Simulation summary

[r²SCAN+rVV10] clean Mo(110), TaCl5 adsorbed on a full inhibitor layer of aniline (bound by aniline → C6H6N* + ½ H2; 2.6 per nm²), less one molecule per cell,, lateral cell area: 1.54 nm²: shortest distance from the molecule's Cl to the surface's Mo = 2.46 Å, shortest distance from the molecule's Ta to the surface's Mo = 2.73 Å, height of the precursor's Ta above the undisturbed layer's top heavy atom = 0.1 Å, net Bader charge of the adsorbed molecule = -1.52 e